r²SCAN run on tetragonal NiAgIn4 (space group P4/mmm, no. 123), In_{Ni}^0 defect, 24-atom supercell finished: average nearest-neighbor outward relaxation at the defect site = 0.225 Å, maximum change in position of a host atom = 0.225 Å
MACE-MPA-0 (machine-learned potential) run on monoclinic Cu4Al(001) surface (space group P2_1/m, no. 11), film 12.7 angstroms in thickness finished: γ_surf = 1.56 J/m²
PET-MAD-S 1.6 (machine-learned potential) run on hexagonal Ti2TaZn6 (space group P6/mmm, no. 191) finished: elastic stiffness coefficient c44 = 58.62 GPa, Hill-averaged Poisson ratio = 0.266, longitudinal acoustic velocity (polycrystalline average) = 4.702 km s⁻¹, aggregate shear-wave velocity VS = 2.656 km s⁻¹, elastic Debye temperature θD = 357.6 K
r²SCAN run on tetragonal KMnSb(100) surface (space group P4/nmm, no. 129), film 11.4 angstroms in thickness (remark: not the ground state; doubtful: it includes the strain energy of another functional's geometry) finished: γ_surf = 0.52 J/m²
DFT-LDA run on tetragonal Nb2IrPd (space group P4/mmm, no. 123) finished: D(E) averaged from about 0.2 eV below to about 0.2 eV above EF = 0.804 states/eV per atom, ⟨vF⟩ = 5.059 10⁵ m/s
r²SCAN+SOC run on monoclinic LaPdCuSn2(010) surface (space group P2_1/m, no. 11), film 8.9 angstroms in thickness finished: D(E) averaged from about 0.2 eV below to about 0.2 eV above EF = 0.596 states/eV per atom
GGA-PBEsol run on tetragonal YRh4Ge2 (space group P4_2/mnm, no. 136) finished: D(E) averaged from about 0.4 eV below to about 0.4 eV above EF = 0.678 states/eV per atom
DFT-LDA run on tetragonal Co2ZrSi2 (space group I4/mmm, no. 139), Mn_{Zr} defect, substituted fraction x = 1/5 finished: D(E) averaged from about 0.4 eV below to about 0.4 eV above EF = 0.596 states/eV per atom, degree of spin polarisation around EF = -2.53 %, net μ_spin per cell = 3.92 μB, max. atomic spin moment ms = 3.707 μB
GW (G0W0 from r²SCAN) run on tetragonal AgInGeSe4 (space group I-4, no. 82), Va_{In}^0 defect, 35-atom supercell (remark: doubtful) finished: theoretical max. energy gap near EF = 1.038 eV [measured: undoped AgInGeSe4 (tetragonal): band gap 1.58 eV]
GGA-PBEsol run on tetragonal PtPdAgGa (space group P4mm, no. 99) finished: bulk modulus = 174 GPa
HSE run on orthorhombic LaYO3 (space group Pnma, no. 62) finished: theoretical smallest direct gap = 6.351 eV
r²SCAN+SOC run on triclinic Nb10Ga3Sn3 (space group P1, no. 1), H_{i}^0 defect, 32-atom supercell finished: D(E) averaged from about 0.4 eV below to about 0.4 eV above EF = 0.562 states/eV per atom
r²SCAN run on V8Mo3 (space group C2/m), (110) surface, 7.9 Å film finished: γ_surf = 3.00 J/m²
GGA-PBEsol run on LiSbS (space group P21/m), (010) surface, 15.2 Å film (remark: doubtful: the cells may differ in a second way, such as a distortion that only some of them made, so their differences needn't come from the stated change) finished: γ_surf = 0.47 J/m²
r²SCAN run on trigonal Hf3RhCo2Al3 (space group P31m, no. 157), Al_{Co}^0 defect, 27 atoms per supercell, pure elements as reference finished: defect formation energy = 0.02 eV
r²SCAN run on tetragonal U2Sb2BiAs (space group P-4m2, no. 115) finished: theoretical band-gap energy = 0.00 eV